{"compound": "second transition state in the aqueous cleavage of the Zn-O bond of Zn(OH)(H2O)2-OGa(OH)2(H2O) (a cluster model of an oxide of In, Ga, Zn or Sn, such as IGZO or ITO) by HF2⁻", "system": "3 further explicit waters, etchant at 1 mol/L, a path on which the metal first binds the new group; at this point: Zn-F forms", "method": "ωB97M-V/SMD//B3LYP-D4", "Zn-O Wiberg bond order (bond to the leaving group)": 0.14, "Zn-F Wiberg bond order (forming bond)": 0.04}